First-principles data

According to HISS, H at an interstitial site in amorphous In-Al oxide (In:Al = 2:1 at. ratio) (E_F = E_C, 12 sampled sites capable of trapping electrons) (remark: a learned potential made the glass; not checked against measurements) has a fraction of sites with thermodynamically stable charge state +1 of 75 % and a fraction of sites with thermodynamically stable charge state -1 of 25 %.
According to DD-PBE0, interstitial hydrogen in amorphous SnO₂ (E_F = E_C, 18 sampled sites capable of trapping electrons) (remark: a learned potential made the glass; not checked against measurements) has a fraction of sites with thermodynamically stable charge state +1 of 100 %.
At the HSE06 (relaxed in HSE06) level, an O vacancy holding one H in amorphous In-Hf-Zn oxide (In:Hf:Zn = 3:1:2) (11 sampled sites that can trap electrons, Fermi level at the conduction band minimum) (remark: a learned potential made the glass; not checked against measurements) shows a fraction of sites with thermodynamically stable charge state +1 of 91 % and a fraction of sites with thermodynamically stable charge state -1 of 9 %.